With RPBE//rev-vdW-DF2, we obtain for the reaction MoH2Cp2* → MoH2(Cp)* + (Cp)* on Mo(110) precovered with 1.7 (Cp) per nm² (1.75 nm² cell) an ETS relative to the gas-phase reactant of -1.11 eV.
Calculations on the reaction Ru(EtCp)2* → Ru(cyclo[C(CH2CH3)CCHCHCH])(EtCp)* + H* on Ru(10-15) precovered with 5.9 O per nm² (1.69 nm² cell) with rev-vdW-DF2 (remark: this method missed its lab check on clean surfaces' barriers; the layer rearranges into a higher form than its reference, and a lower one may exist; the search may have missed a lower arrangement of the layer) yield an ETS relative to the gas-phase reactant of -1.33 eV.